Computed values

r2SCAN+rVV10 predicts that HfPt₈ [#139] has a ρ_calc of 20.76 g/cc, a decomposition energy ΔE_d (compound minus competing phases) of -35 meV atom⁻¹, a cohesive energy (E_coh) of 6.75 eV per atom and a total density of states (TDOS) at E_F of 0.92 per eV per atom.
Meep, on r2SCAN gives Ho₃Tm₂S₆ [#12] a wire-grid polarizer extinction ratio at 365 nm of 3.5 dB and a WGP transmittance at 365 nm of 87 %.
r²SCAN predicts that Sc₃Fe₇B₂ [#166] has a ⟨ε_2^inter⟩ (λ = 800–2500 nm) of 42.6, a ⟨σ_abs⟩/V over the 700–1350 nm band for a small sphere in H₂O of 4.25 μm² per μm³ and a ⟨σ_abs⟩/V over the 400–700 nm band for a small sphere in H₂O of 15.4 μm² per μm³.
isotropic Eliashberg theory in r2SCAN predicts that Sc2RuSi2 [C2/m] (spin-orbit: if heavy) has an isotropic Eliashberg T_c (r2SCAN, SOC-corrected where applicable) of 0.5 K.
r²SCAN gives NaCu₂O₂ [#62] a compression modulus of 74 GPa.
r2SCAN+U gives TaV₃O₆ [#146] a maximum on-site magnetic moment of 2.07 μ_B, a magnetization of 0.22 T and an E(lowest non-FM order) − E(FM) of -107 meV per magnetic atom.
r2SCANh predicts that Sc₂Ti₂O₇ [#12] has a formation energy of -3.60 eV per atom.
r²SCAN predicts that Ba₆Pt₂Zn [#162] has an average volume per atom of 46.9 Å3/atom.
Boltzmann equation in r2SCAN+U gives GaVO₄ [#63] (temperature: 300) an orientation-averaged phonon thermal conductivity at room temperature from r²SCAN+U Boltzmann transport calculations of 12.79 W/m·K, a lattice thermal conductivity along the least conductive direction at room temperature (r2SCAN+U) of 10.9 W/m·K, a lattice thermal conductivity anisotropy κ_max/κ_min at room temperature (r2SCAN+U, BTE) of 1.41, an average frequency-normalised phonon broadening at room temperature from r2SCAN+U Boltzmann transport calculations of 1.66 % and a proportion of κ_lat due to intermode phonon tunnelling at room temperature (Boltzmann transport, r²SCAN+U) of 2.75 %.
r2SCAN+rVV10 predicts that Ag₂PbTe₂S [#36] has a magnetic moment per atom of 0.00 Bohr magnetons per atom.
r²SCAN gives LaIrSi3 [I4mm] a compression modulus of 129 GPa.
r2SCAN+rVV10 gives the (001) surface of BiSbTe3 [P2/m] a γ_surf of 0.16 J m⁻².
AMSET without the carriers' screening of phonons (r2SCAN's bands fitted to HSE06's, with spin-orbit coupling) predicts that ordered Ge₀.₁₂₅Si₀.₈₇₅ [#215] has a p-type Seebeck coefficient S (10¹⁹ cm⁻³, 600 K, AMSET) of 430 μV/K, a Fröhlich scattering rate for holes in the pristine material at 600 K of 0 per ps and a POP share of the total hole scattering rate at 600 K (pure crystal) of 0.00 %.
r²SCAN gives double perovskite NiMnSc₂O₆ a G-modulus of 95 GPa and an E of 246 GPa.
r2SCAN, for the best-conducting or the mean polarisation gives Zr₆Pb₂O [#128] (remark: above a zero of ε1 at 0.38 eV that is too damped to count) an energy of the lowest-lying plasmon mode for the most conducting or the mean polarization of 15.65 eV.
QSGW with the vertex predicts that AgMgGaSe₃ [#8] has an E_g (QSGW with vertex corrections) of 1.85 eV and a minimum direct band gap from QSGW with vertex corrections of 1.91 eV.